Simulation summary

When K2ZnSi (Cmcm) is calculated with a learned potential, on a structure that the potential relaxed and DFT didn't, the volume by a learned potential, on a structure that it relaxed and DFT didn't is 30.02 Å³ per atom, the formation energy by a learned potential, on a structure that it relaxed and DFT didn't is -0.032 eV per atom and the energy above rivals by a learned potential, on a structure that it relaxed and DFT didn't is 22 meV per atom. When ordered Rb₀.₅K₀.₅TcCl₃ (Fm3̄m) is calculated with DFT (r2SCAN), the density is 3.16 g/cm³, the energy above competing phases is 257 meV/atom and the cohesive energy is 3.44 eV/atom. We ran DFT (r2SCAN) on Tm5CuHg2 (I4/mcm) and found that its density is 11.02 g/cm³, its energy above competing phases is 90 meV/atom and its states at Fermi level is 1.00 per eV per atom. When KLaRu₂O₆ (R32) is calculated with DFT (r2SCAN), the magnetic moment is 0.40 μB per atom. We ran DFT (r2SCAN) on GdC₆ (P6/mmm) and found that its bulk modulus is 192 GPa. We ran DFT (r2SCAN) on Rb₂O₂ (Pnma) and found that its volume is 21.0 Å³ per atom. We ran r2SCAN+U on CsCo(SO₄)₂ (P1̄) and found that its magnetic moment is 0.00 μB per atom. We ran DFT (r2SCAN) on SmAg₂Ge₂ (I4/mmm) (remark: 4f moments left out) and found that its magnetic moment is 0.00 μB per atom. When CuW₃TeI₅ (P1̄) is calculated with hybrid DFT (HSE06), the computed least direct gap is 2.20 eV. We ran DFT (r2SCAN) on KNb(CN)₄ (P4cc) and found that its states at Fermi level is 0.21 per eV per atom. We ran hybrid DFT (HSE06) on ordered Mg₀.₇₅Cd₀.₂₅S (Pmmm) and found that its computed least direct gap is 2.72 eV. When CaRh₃Ge₂ (P6/mmm) is calculated with DFT (r2SCAN), the formation energy is -0.76 eV per atom. When KCO (I4/mmm) is calculated with DFT (r2SCAN), the density is 2.30 g/cm³, the energy above competing phases is 357 meV/atom and the cohesive energy is 4.70 eV/atom. We ran r2SCAN+rVV10 on CrVTe₂I (Pnma) and found that its largest atomic moment is 3.33 μB, its magnetisation is 0.51 T and its lead of parallel spins over the best other order is 1 meV per magnetic atom. We ran DFT (r2SCAN) on W₂Pt₄Sb (P4/mmm) and found that its shear modulus is 85.6 GPa and its Young's modulus is 224 GPa. We ran r2SCAN+U, with Eu³⁺ and U = 5 eV on Na₂Eu₂ZnO₅ (P3m1) (U: 5, valence: 3) and found that its position of the highest filled 4f level by r2SCAN+U is -3.4 eV and its position of the lowest empty 4f level by r2SCAN+U is 2.4 eV.